Calculated properties

| compound | symmetry | system | functional | remark | result |
|---|---|---|---|---|---|
| β-Ga2O3 | C2/m | Sb_Ga defect, on the Ga site with 6 O neighbours at a mean 2.00 Å, net spin 1 μB at charge +1 and 0 μB at charge 0 | HISS | one charge is never the lowest (negative U); the host also self-traps holes; such values missed their lab check | vertical emission energy if radiative (hole capture at charge 0) 2.56 eV; vertical photoionization energy (hole release from charge +1) 5.30 eV |
| HfSiO4 | I41/amd | Fe_Hf defect, charge 0, spin 3, about C1 symmetry, nucleus: O with 1 Si at 1.63 Å, 1 Fe at 2.11 Å and 1 Hf at 2.26 Å, 2.11 Å from the atom with the most spin | DD-PBE0 on HSE06 geometries | the ground state is unsure; the sign means little, as η is near 1 | quadrupole coupling eQVzz/h of ¹⁷O 3.34 MHz |
| the reaction Al(C2H5)2Cl* → Al(C2H5)Cl* + C2H5* on Al-terminated Al3Ta(110) | - | - | harmonic transition-state theory on RPBE//rev-vdW-DF2 | no saddle was found on the path | log10 of the reaction probability per collision from the gas (300 °C) -1.2 |
| bare θ-TaN(0001), ending in Ta | - | ordered monolayer of the carboxylic acid C19H38O2 (R-COOH → RCOO* + ½ H2, R = octadecyl) | r²SCAN+rVV10 on rev-vdW-DF2 geometries | not checked against measurements; the uncoated surface has a lower, rebuilt form; a small difference, which magnifies errors; at one density or more, a carboxylate has bent over, and binds through its carbon too; at one density or more, a packing with broken molecules is lower, so the layer may not last | reaction energy per added molecule (on going from 3.84 to 4.48 per nm², negative if favourable) -4.1 eV |
| amorphous In-Ga-Zn oxide (In:Ga:Zn = 2:1:3) | - | In atom (bonded to 6 O at 2.14 to 2.28 Å), defect-free, quenched sample 6 | r²SCAN | such values missed their lab check, which had only other elements; a learned potential made the glass | quadrupole coupling C_Q of ¹¹⁵In -107 MHz; field-gradient asymmetry η 0.68 |
| Al(CH3)3 adsorbed on the PF3-precovered Al-terminated RuAl(100) surface (1.9 PF3/nm²) | - | 1.07 nm² cell | optB88-vdW//rev-vdW-DF2 | the same calculation in rev-vdW-DF2 missed its lab check on clean surfaces; an adsorbed state may be short-lived | adsorption energy (negative if bound) -1.77 eV; change in adsorption energy from the clean surface (positive if weaker) -0.30 eV |
| nitrogen on the oxygen site near the interface of a-Al2O3 on a-InGa3Zn2O8 | - | 5.2 Å into the amorphous Al2O3 from interface 1, at a site bonded to 4 Al | HSE06 | one site in one model; this method missed its lab check | isotropic N-14 hyperfine coupling of the atom with the most spin (charge state +4) 26.4 MHz |
| SiH3Cl adsorbed on Si-terminated MnP-type RhSi(011) (axes b < a < c) precovered with 4.4 PF3 per nm² | - | 1.58 nm² cell | rev-vdW-DF2 | this method missed its lab check on clean surfaces; an adsorbed state may be short-lived | adsorption energy (negative if bound) -0.28 eV |
| ZnSe | - | Al_Zn–V_Zn center, in its lowest form at each charge | DD-r²SCAN | not checked against measurements | relaxation volume (charge -1, Fermi level at the valence band top) -11.8 Å³; relaxation volume (charge -1, Fermi level at the conduction band bottom) -23.0 Å³; slope of the formation energy with tensile biaxial strain in the (001) plane (charge -1, Fermi level at the valence band top, minimum over orientations) 35 meV/%; slope of the formation energy with tensile biaxial strain in the (001) plane (charge -1, Fermi level at the valence band top, maximum over orientations) 43 meV/%; slope of the formation energy with tensile strain under uniaxial stress along [110] (charge -1, Fermi level at the valence band top, minimum over orientations) 15 meV/%; slope of the formation energy with tensile strain under uniaxial stress along [110] (charge -1, Fermi level at the valence band top, maximum over orientations) 22 meV/% |
| W dopant at the coincident-lattice interphase boundary between Ir(111) and body-centred cubic Ta(110) | - | substituting on the most compressed Ir site, one solute atom per 0.77 nm², matched at 6:5 surface cells, rotated by 19.5°, Ta strained by 0.8% and -1.3% | r²SCAN | not checked against measurements; an idealized interface, with no sites tried inside the Ta | segregation energy from a substitutional site in bulk Ir (negative if bound) 0.16 eV |
| GaAlSb2 | P-4m2 | Si_Sb defect, an ordered alloy | HSE06 | not checked against measurements | highest stable charge 0.00 e; lowest stable charge -1 e |
| single Ag adatom at a close-packed step of fcc Co(100) | - | - | transition-state theory on RPBE | the same calculation in r2SCAN+rVV10 missed its lab check on barriers | rate per path of hopping along the step's foot (25 °C) 1e+10 s⁻¹; rate per path of hopping along the step's foot (100 °C) 2.9e+10 s⁻¹ |
| HfZrO4 | Pc | N_O–Y_Zr center, polar orthorhombic phase, Hf and Zr in alternate (001) planes, charge +1, spin 1/2, on the O site with 2 Hf and 1 Zr at a mean 2.11 Å, about C1 symmetry, nucleus: O with 2 Zr at 2.04 to 2.12 Å and 1 Hf at 2.20 Å, 2.61 Å from the atom with the most spin | r²SCAN on HSE06 geometries | in a test radical the isotropic part was over 25% off the all-electron value | isotropic ¹⁷O hyperfine coupling a -8.07 MHz; axial ¹⁷O hyperfine coupling b (A∥ = a + 2b) -5.57 MHz |
| one Ga atom on free-standing monolayer 1T-ZrS2 with two S vacancies, one in each face and as close as they can be | - | - | RPBE on r²SCAN+rVV10 geometries | the same calculation in r2SCAN+rVV10 missed its lab check; may not be converged; the empty opening is metastable | energy relative to the free atom (at the transition state for passing through) -1.00 eV; energy relative to an adatom on the pristine sheet (at the transition state for passing through) 1.07 eV |
| oxidation of the Ge-Si bond in the SiGe cluster model Ge(OH)F2-SiH3 by aqueous peracetic acid | - | 3 further explicit waters, etchant at 1 mol/L, multistep oxidation | PBE0-D3(BJ)/SMD//B3LYP-D4 | this method missed its lab check; no saddle was found, so a constrained structure stands in for it | Gibbs energy of the first transition state relative to the separated reactants (Si-O forms, Ge-Si breaks and 2 H transfers, 25 °C) 32.0 kJ/mol |
| gallium zinc oxide (amorphous, 1 Ga per 2 Zn) | - | Zn atom (bonded to 4 O; 3.90 Å from the defect) at an O vacancy holding one H (charge +1; as H on metal; the missing O was bonded to 1 Ga and 3 Zn; nearest metals Zn at 1.7 Å, Zn at 2.3 Å, Zn at 2.5 Å, Zn at 2.6 Å and Ga at 3.3 Å) | r²SCAN | not checked against measurements; a learned potential made the glass; includes a lasting rearrangement of the glass; without the cell's charged background, about 0.2 eV higher per unit of positive charge; with the core hole its sign may differ | initial-state Zn 1s binding-energy shift (relative to its element's mean in the defect-free film) 0.20 eV; initial-state Zn 1s binding-energy shift (relative to the same atom without the defect) 0.18 eV |
| reaction SiHCl3* → SiCl3* + H* on Si-terminated CoSi2(111) precovered with 0.7 iPr-dad per nm² | - | 1.49 nm² cell, iPr-dad: 1,4-diisopropyl-1,4-diazabutadiene | harmonic transition-state theory on r²SCAN+rVV10//rev-vdW-DF2 | the same calculation in rev-vdW-DF2 missed its lab check on clean surfaces' barriers; DFT didn't follow the whole path; may be too fast, as any rise to the separated fragments isn't counted | log10 of the forward rate constant in s⁻¹ (200 °C) 9.2; log10 of the forward rate constant in s⁻¹ (300 °C) 9.7; log10 of the forward rate constant in s⁻¹ (400 °C) 10.1; log10 of the reaction probability per collision from the gas (300 °C, if the layer doesn't block it) -2.1 |
| normal spinel MgAl2O4 | - | W_Mg defect | r²SCAN | - | distance from the W atom to its nearest neighbour, O (charge 0) 1.94 Å; displacement of the W atom from the lattice site (charge 0) 0.33 Å; distance from the W atom to its nearest neighbour, O (charge -2) 2.00 Å; displacement of the W atom from the lattice site (charge -2) 0.52 Å |
| tetragonal (P42/nmc) HfO2 with Mg on 3.12% of the cation sites and Ta on 6.25% of the cation sites | - | stress-free, one quasi-random Hf29Ta2MgO64 cell | r²SCAN+rVV10 | this method missed its lab check | energy relative to the polar Pca21 phase 70.5 meV per formula unit |
| F-covered Au(111) at a coverage of 13.7 F atoms/nm², starting from the clean surface | - | removal of one surface atom as AuF(g), 0.87 nm² cell | r²SCAN+rVV10 | not checked against measurements; a rebuilt layer, which a real surface needn't reach; an upper bound | removal energy (at the easiest site found, with any ligands taken from the surface) 3.40 eV |
| amorphous SiO2 with 4.1 × 10¹⁴ OH groups/cm² | - | reaction O-H* + O-B(NMe2)2* → (O)2B(NMe2)* + HNMe2 (later ligand exchange; following O-H* + B(NMe2)3 → O-B(NMe2)2* + HNMe2; the grafted B is bonded to one O of the surface), 1.45 nm² cell | HSE06-D3(BJ)//r²SCAN+rVV10 with a CCSD(T) cluster correction | not checked against measurements; one patch of a glass that a learned potential made | reaction energy (to the separated products) 0.23 eV; reaction energy (to the adsorbed products, before desorption) -0.35 eV; desorption energy of the gaseous product 0.59 eV |
| SnS-type SnGeSeTe monolayer in which Ge and Te sit on the upper side and Sn and Se on the lower side | - | in a form with no polar shift, on the polar form's lattice | HSE06 on r²SCAN+rVV10 geometries | not checked against measurements | energy relative to the polar form 100.57 meV per 4-atom cell |
| gas-phase dissociation CrO2(OiPr)2⁻ → CrO(OiPr)2⁻ + O | - | - | ωB97M-V//ωB97X-D3(BJ) | not checked against measurements; the double hybrid and the other functionals disagree | dissociation energy at 0 K 5.09 eV |
| Pca2₁ ZrO2 with 3.12% Y on cation sites and 1.56% Cl on anion sites | - | stress-free, one quasi-random Zr31YO63Cl cell | LDA | - | mean static permittivity (at fixed strain) 24.6; static permittivity along the long axis a (at fixed strain) 21.4; static permittivity along b (at fixed strain) 26.7; static permittivity along the polar axis c (at fixed strain) 25.6 |